A W atom (bonded to 5 Cl, and to Ni of the surface) of intact adsorbed WCl5 on pristine NiAl(110) (coverage 1.08 per nm²) was studied in r2SCAN+rVV10, where its shortest bond length W-Cl equals 2.35 Å, its longest bond length W-Cl equals 2.46 Å, its bond length W-Ni (to the surface) equals 2.43 Å and its height above the adsorbate-free surface's top heavy atom equals 2.2 Å.

Within transition-state theory on r2SCAN+rVV10, a single Al adatom on Al(111) with Si in a quarter of its top layer (remark: not checked against measurements; the added element's arrangement is assumed; the prefactor is assumed, and may be tenfold off) is found to have a rate per path of exchange with a surface atom (25 °C) of 610 s⁻¹, a rate per path of exchange with a surface atom (100 °C) of 55000 s⁻¹, a rate per path of exchange with a surface atom (250 °C) of 9.5e+06 s⁻¹ and a rate per path of exchange with a surface atom (400 °C) of 1.6e+08 s⁻¹.

one Ca atom on free-standing pristine monolayer 1H-NbS2 (where it lands) was studied in rev-vdW-DF2 (remark: the same calculation in r2SCAN+rVV10 missed its lab check), where its distance from the sheet's mid-plane equals 3.18 Å.

A Ga atom (with a share of the trapped electrons; neighbours O at 1.80, 1.81 and 1.83 Å; nearest metal Zn at 3.08 Å; 2.48 Å from the defect) at an O vacancy (charge 0; the missing O was bonded to 1 Ga and 3 Zn; nearest metals Zn at 1.4 Å, Zn at 1.6 Å, Zn at 2.0 Å, Ga at 2.5 Å and Zn at 2.9 Å) in amorphous In-Ga-Zn oxide (In:Ga:Zn = 1:3:6) was studied in LAK ΔSCF on r2SCAN geometries (remark: not checked against measurements; a learned potential made the glass), where its core-level Ga 2p binding-energy shift (relative to its element's mean in the defect-free film) equals 0.71 eV.

Within BEEF-vdW on rev-vdW-DF2 geometries, an ordered monolayer of the phosphonic acid C11H25O3P (R-PO(OH)2 → RPO3H* + ½ H2, R = undecyl) on bare Co(0001) substrate (remark: not checked against measurements; a small difference, which magnifies errors) is found to have a reaction energy per added molecule (on going from 3.17 to 3.81 per nm², negative if favourable) of -0.1 eV and a reaction energy per added molecule (on going from 3.81 to 4.76 per nm², negative if favourable) of -3.4 eV.

θ-TaN (space group P-6m2, No. 187) (r2SCAN structure) was studied in hybrid DFT (HSE06) (remark: its Fermi surface is small, so slight doping could change this greatly), where its product ρλ of resistivity and mean free path (constant mean free path, along a) equals 245 ×10⁻¹⁶ Ω m², its product ρλ of resistivity and mean free path (constant mean free path, along c) equals 522 ×10⁻¹⁶ Ω m² and its product ρλ of resistivity and mean free path (constant mean free path, from the conductivity's mean over directions) equals 298 ×10⁻¹⁶ Ω m².

Within r2SCAN+rVV10, one Ti atom on suspended graphene with a V2 defect whose 4 dangling-bond atoms are exchanged alternately for N and O (where it lands) (remark: this method missed its lab check) is found to have a distance from the sheet's mid-plane of 0.81 Å.

Within optB88-vdW//rev-vdW-DF2, the reaction CH3N(CH2)CH3* → CH3N(CH2)CH2* + H* on Mo(110) (remark: the same calculation in rev-vdW-DF2 missed its lab check) is found to have an activation barrier from the adsorbed reactant of 0.72 eV.

Within HSE06 + Boltzmann transport with a constant mean free path, Bi5Cu4S10 (space group C2/m, No. 12) (r2SCAN structure, axes b < c < a) (remark: not checked against measurements) is found to have a transverse orbital magnetoresistance Δρ/ρ (averaged over three axes, with field times mean free path at 100 T nm) of 3.4 %, a transverse orbital magnetoresistance Δρ/ρ (averaged over three axes, with field times mean free path at 1000 T nm) of 80 %, a longitudinal orbital magnetoresistance Δρ/ρ (averaged over three axes, with field times mean free path at 100 T nm) of 1.7 % and a longitudinal orbital magnetoresistance Δρ/ρ (averaged over three axes, with field times mean free path at 1000 T nm) of 27 %.

An In–O defect pair (In_Si–O_i) in c-Si (charge 0, spin 1/2, about Cs symmetry) was studied in hybrid DFT (HSE06), where its net spin on all the In atoms equals 0.14 electrons, its net spin on all the O atoms equals 0.06 electrons and its net spin on all the Si atoms equals 0.80 electrons.

Within scalar-relativistic r2SCAN, an isolated Ne⁰–Rh⁰ atom pair (lowest electronic state found) is found to have an energy of the next electron configuration found above the lowest (1.4 Å apart) of 0.11 eV, an energy of the next electron configuration found above the lowest (1.5 Å apart) of 0.01 eV, an energy of the next electron configuration found above the lowest (1.6 Å apart) of 0.12 eV, an energy of the next electron configuration found above the lowest (1.8 Å apart) of 0.24 eV, an energy of the next electron configuration found above the lowest (2 Å apart) of 0.05 eV and an energy of the next electron configuration found above the lowest (2.2 Å apart) of 0.15 eV.

Within PBE0-D3(BJ)//ωB97X-D3(BJ), gaseous Si(OMe)3(OiPr) (name: isopropoxytrimethoxysilane) (remark: not checked against measurements) is found to have a vertical ionization energy of 9.67 eV and an adiabatic ionization energy of 9.09 eV.

Within r2SCAN-D4/SMD//B3LYP-D4, the aqueous reaction H2O2 + H15FOSi10 (SMILES O[Si]1(F)[SiH]2[SiH2][SiH]3[SiH2][SiH]([SiH2]2)[SiH2][SiH]1[SiH2]3) → H2O + H15FO2Si10 (SMILES O[Si]1(F)O[SiH]2[SiH2][SiH]3[SiH2][SiH]([SiH2]2)[SiH2][SiH]1[SiH2]3) (undissociated molecules at 1 mol/L in pure water, no explicit solvent) (remark: checked against only a few measurements) is found to have a Gibbs energy of reaction at 25 °C of -508.2 kJ/mol.

Within B2GP-PLYP-D3(BJ)//ωB97X-D3(BJ), gaseous Sb(SiH3) (name: (silyl)antimony) (remark: not checked against measurements) is found to have a vertical ionization energy of 8.34 eV, an adiabatic ionization energy of 8.20 eV, a vertical electron affinity of 1.48 eV, an adiabatic electron affinity of 1.57 eV and an anion vertical detachment energy of 1.66 eV.

gaseous MoSCl⁺ (triplet, cation of: chlorosulfidomolybdenum) was studied in ωB97X-D3(BJ), where its Mo-S distance equals 2.022 Å, its Mo-Cl distance equals 2.183 Å and its Cl-Mo-S angle equals 111 degrees.

Within r2SCAN-D4//ωB97X-D3(BJ), the dissociative attachment process e + RuO2I → O⁻ + RuOI in the gas phase (remark: not checked against measurements; a ground state's spin is unsure) is found to have a thermochemical threshold energy at 0 K of 3.89 eV.